DFT-r2SCAN predicts that Mn2ScO4 (space group Imma) has a shear modulus of 53 GPa and a Young's modulus of 142 GPa. DFT-r2SCAN gives Al4GeS4 (space group F-43m) a shear modulus of 17 GPa and a Young's modulus of 43 GPa. DFT-r2SCAN predicts that NaBiTe2 (space group R-3m) has a shear modulus of 18 GPa and a Young's modulus of 45 GPa. DFT-r2SCAN gives Sr6ZrO8 (space group Fm-3m) a shear modulus of 59 GPa and a Young's modulus of 145 GPa. DFT-r2SCAN gives LaMnSbO6 (space group P312) a shear modulus of 61 GPa and a Young's modulus of 161 GPa. r2SCAN+rVV10 predicts that Ta4Nb4Ru (space group I4/mmm) has a shear modulus of 54 GPa and a Young's modulus of 150 GPa. r2SCAN+U predicts that Y3U2O10 (space group C2/m) has a shear modulus of 77 GPa and a Young's modulus of 205 GPa. DFT-r2SCAN predicts that β-CsBiS2 has a shear modulus of 9 GPa and a Young's modulus of 23 GPa. r2SCAN+rVV10 predicts that rock-salt CaTe (space group Fm-3m) has a shear modulus of 27 GPa and a Young's modulus of 67 GPa. DFT-r2SCAN gives Zr3Cu4Ge6 (space group I4/mmm) a shear modulus of 74 GPa and a Young's modulus of 187 GPa. DFT-r2SCAN predicts that Ti2Nb3B6 (space group Cmmm) has a shear modulus of 218 GPa and a Young's modulus of 511 GPa. DFT-r2SCAN predicts that Y2NiAl4Si2 (space group I4/mmm) has a shear modulus of 72 GPa and a Young's modulus of 174 GPa. DFT-r2SCAN gives orthorhombic ZrMo2O8 a shear modulus of 26 GPa and a Young's modulus of 68 GPa. r2SCAN+rVV10 predicts that TlBF4 (space group Pnma) has a shear modulus of 6 GPa and a Young's modulus of 18 GPa. DFT-r2SCAN predicts that Ni8As (space group I4/mmm) has a shear modulus of 85 GPa and a Young's modulus of 223 GPa. DFT-r2SCAN gives SrLa2Sc2O7 (space group I4/mmm) a shear modulus of 76 GPa and a Young's modulus of 194 GPa.